Computed values

[transition-state theory on optB88-vdW//r2SCAN+rVV10] amorphous SiO2 surface bearing 4.1 OH groups per nm², reaction O-H* + Ru(chd)(CO)3 → O-Ru(CO)3(chd·H)* (Ru(chd)(CO)3 = tricarbonyl(1,3-cyclohexadiene)ruthenium) at a full inhibitor layer of bis(dimethylamino)dimethylsilane (bound by SiMe2(NMe2)2 + H* → SiC4H12N* + C2H7N; 2.1 per nm²), surface cell area 1.45 nm², p = 10 Pa (remark: not checked against measurements; from a constrained structure, not a true saddle; one patch of a glass that a learned potential made; the slab has a lower form; with estimated vibrations): log10 of the rate constant from the adsorbed state in s⁻¹ at 250 °C = -30.2